Simulation summary

formula & system & method & shortest Cu-Cu bond distance [Å] & longest Cu–Cu bond length [Å] & length of the Cu-S bond to the adsorbed species [Å] \\
\hline
pristine Cu(111) & surface Cu atom (bonded to 9 Cu, and to S of the adsorbate; 0.1 Å above the adsorbate-free surface's top heavy atom; one of 2 alike) beside intact adsorbed Et2S, coverage 1.14 per nm² & r2SCAN+rVV10 & 2.49 & 2.61 & 2.29 \\